First-principles data

| Crystal | Symmetry | Theory | Bulk modulus B_0 [GPa] |
|---|---|---|---|
| monoclinic CuFe₂Li₃O₆ | C2/m | r2SCAN+U | 131 |
| cubic CoFe₄O₈Zn | F4̄3m | r2SCAN+U | 184 |
| orthorhombic C₃NbTi₂ | Immm | DFT-r2SCAN | 281 |
| orthorhombic Mo₂Nb₂Ta | Cmcm | DFT-r2SCAN | 217 |
| orthorhombic As₂Ba₂Mg | Ibam | r2SCAN+rVV10 | 42 |
| MnPd4Au3 | I4/mmm | DFT-r2SCAN | 162 |
| tetragonal Ag₂HgSnTe₄ | I4̄2m | DFT-r2SCAN | 41 |
| cubic CdCu₄Hf | F4̄3m | DFT-r2SCAN | 148 |
| cubic CN₃Ta₄ | Pm3̄m | DFT-r2SCAN | 351 |
| monoclinic Na₂PtS₃ | C2/m | r2SCAN+rVV10 | 58 |
| orthorhombic GaNb₂Ta | Cmmm | DFT-r2SCAN | 171 |
| stillwellite-type BNdO₅Si | P3₁ | r2SCAN+rVV10 | 167 |
| tetragonal LiNb₈O₁₀ | I4₁/amd | DFT-r2SCAN | 172 |
| tetragonal As₃Ni₄Rb | P4/mmm | r2SCAN+rVV10 | 66 |
| Sr2Ga3Sn | P3m1 | DFT-r2SCAN | 45 |
| tetragonal BaFSbZn | P4/nmm | r2SCAN+rVV10 | 49 |
| GdSbTe3 | R3m | r2SCAN+rVV10 | 31 |
| tetragonal Al₂MgTe₄ | I4̄ | r2SCAN+rVV10 | 32 |
| GeO₃Zn ilmenite | - | DFT-r2SCAN | 195 |
| monoclinic B₂Na₂O₇Y₂ | P2₁/c | DFT-r2SCAN | 101 |
| cubic Mg₃Se₄Zn | P4̄3m | DFT-r2SCAN | 53 |
| tetragonal InNd₂Ni₂ | P4/mbm | r2SCAN+rVV10 | 80 |
| tetragonal Ba₄Bi₂O | I4mm | DFT-r2SCAN | 32 |
| orthorhombic La₂N₃Ni | Immm | DFT-r2SCAN | 156 |